DFT results

Q: What does PBEsol give for NbTaAsP in Pmm2, #25 (under biaxial strain of -3% in the (001) plane)?
A: The calculated Eg is 0.0 eV.

Q: What does HSE06 give for BeCu2Br2Cl2 in Fmm2?
A: The calculated Eg is 3.8 eV.

Task: estimate the mBEEF result for RuCaBa2Se6 in I4/m, #87.
Answer: calculated Eg 0.2 eV

Task: estimate the r2SCAN+SOC result for Bi2NbTa in Pmm2, #25.
Answer: calculated Eg 0.0 eV

Task: estimate the TASK result for Ge3Si in P-4m2, #115 (P = 4 GPa).
Answer: calculated Eg 1.0 eV

Q: What does PBEsol0+SOC give for PbSn2ZnSe3S in Cm?
A: The calculated Eg is 1.5 eV.

Q: What does HSE06 give for SnSi7 in P3m1 (remark: doubtful)?
A: The calculated Eg is 0.3 eV.

Q: What does evGW@r2SCAN give for AlSc2N3 in Immm, #71?
A: The calculated Eg is 1.9 eV.